Calculated properties

At the r²SCAN+U level, TiTa3O6(21-34) (R-3, #148) (terminated by TiTa3O6 over TiTa3O6) shows a directionally averaged tensile surface stress of 1.4 N/m.
At the r²SCAN+rVV10 level, CuSb6O8(SO4)2(001) (P-1, #2) (terminated by O over O and S) shows a directionally averaged tensile surface stress of 0.1 N/m.
According to r²SCAN+rVV10, AuI(101) (P42/ncm, #138) (terminated by half a plane of Au over I) has a directionally averaged tensile surface stress of -0.4 N/m.
According to r2SCAN meta-GGA, Ca2MgRuO6(010) (P21/c, #14) (terminated by O over O) has a directionally averaged tensile surface stress of -0.8 N/m.
At the r2SCAN meta-GGA level, Mg2Cu(010) (Fddd, #70) (terminated by half a plane of Mg2Cu2 over Mg) shows a directionally averaged tensile surface stress of 0.7 N/m.
According to r2SCAN meta-GGA, Th6Mg23(100) (Fm-3m, #225) (terminated by half a plane of Mg over Th) has a directionally averaged tensile surface stress of 0.5 N/m.
According to r2SCAN meta-GGA, the (100) surface of C15 ZrMo2 (Fd-3m) (ending in half a plane of Mo over Zr) has a directionally averaged tensile surface stress of 3.2 N/m.
According to r2SCAN meta-GGA, Ti3P-type Ta3Si(100) (terminated by Ta over Si and Ta) has a directionally averaged tensile surface stress of 2.0 N/m.
According to r²SCAN+rVV10, Sr2Ag2SbP(11-24) (P-6m2, #187) (terminated by Sr2Ag2SbP over Sr2Ag2SbP) has a directionally averaged tensile surface stress of 0.6 N/m.
At the r2SCAN meta-GGA level, cubic ScB12(110) (terminated by half a plane of ScB2 over 5 B) shows a directionally averaged tensile surface stress of 3.5 N/m.
At the r2SCAN meta-GGA level, orthorhombic YNiO3(121) (terminated by O over 4 O and Y) shows a directionally averaged tensile surface stress of 1.0 N/m.
At the r2SCAN meta-GGA level, half-Heusler TiFeSb(100) (terminated by half a plane of Fe over TiSb) shows a directionally averaged tensile surface stress of 1.2 N/m.
According to r2SCAN meta-GGA, HoCuSi(0001) (P63/mmc, #194) (terminated by half a plane of Ho over CuSi) has a directionally averaged tensile surface stress of 0.2 N/m.
At the r2SCAN meta-GGA level, the (010) surface of CrFeCoGe (Imm2) (ending in CrFeCoGe over CrFeCoGe) shows a directionally averaged tensile surface stress of 2.0 N/m.
At the r2SCAN meta-GGA level, the (10-1) surface of La2NiRuO6 (P21/c) (ending in 2 O over O) shows a directionally averaged tensile surface stress of 2.0 N/m.
At the r2SCAN meta-GGA level, Zr3TiN4(01-12) (R-3m, #166) (terminated by half a plane of N over half a plane of Zr, half a plane of N and ZrTi) shows a directionally averaged tensile surface stress of 1.6 N/m.
At the r2SCAN meta-GGA level, DyOs2(10-11) (P63/mmc, #194) (terminated by half a plane of Os over DyOs) shows a directionally averaged tensile surface stress of 2.9 N/m.
According to r2SCAN meta-GGA, Ta3SiN(130) (Cmcm, #63) (terminated by Si over Ta) has a directionally averaged tensile surface stress of 3.5 N/m.
At the r²SCAN+rVV10 level, Ag2GeTeS2(100) (Imm2, #44) (terminated by Ag2GeTeS2 over Ag2GeTeS2) shows a directionally averaged tensile surface stress of 0.4 N/m.
According to r2SCAN meta-GGA, KBi2CuS4(110) (Cmc21, #36) (terminated by S over Bi) has a directionally averaged tensile surface stress of 0.0 N/m.
According to r2SCAN meta-GGA, the (100) surface of BaCu4S3 (Cmcm) (ending in BaCu4S3 over BaCu4S3) has a directionally averaged tensile surface stress of -0.2 N/m.
At the r2SCAN meta-GGA level, the (10-10) surface of La5Si3O13 (P63/m) (ending in half a plane of O over La) shows a directionally averaged tensile surface stress of 1.3 N/m.
According to r²SCAN+rVV10, ZrTeSeS(10-1) (P21/m, #11) (terminated by Se over Zr) has a directionally averaged tensile surface stress of 0.2 N/m.
At the r2SCAN meta-GGA level, MgZn2S3(010) (Imm2, #44) (terminated by ZnS over MgS) shows a directionally averaged tensile surface stress of 0.1 N/m.